Simulation summary

Within r2SCAN, B interstitial at the 30° Shockley partial dislocation in C in Fd-3m, No. 227 (Burgers vector 1/6⟨112⟩, line along ⟨110⟩, glide plane (111), core structure: glide set, with its core atoms paired along the line, one defect per 10.1 Å of line) is found to have a nearest-neighbour distance of B in the bulk, charge state -1 of 1.59 Å, a Löwdin partial charge of B in the bulk for the -1 charge state of -0.04 e and a local magnetic moment of B in the bulk host, charge state -1 (Hirshfeld partitioning) of 0.01 μB.